Computed values

formula & method & remark & energy of reaction with all species adsorbed separately [eV] \\
\hline
elementary step CNH* → CN* + H* on the Al/Cu-terminated η2-CuAl(001) surface, with cell axes ordered b < c < a & optB88-vdW//rev-vdW-DF2 & not checked against measurements & -0.72 \\